Simulation summary

Calculations on the F_i[0] defect in SnGe2 (#156) (24-atom cell) with PBE yield a density of states within about 0.4 eV of the Fermi energy of 0.137 states/eV per atom.

With rSCAN, we obtain for As substituting for Se (site 3 of 3) in Hf2Se3Te (P3m1) (1 in 12) a density of states within about 0.4 eV of the Fermi energy of 0.188 states/eV per atom.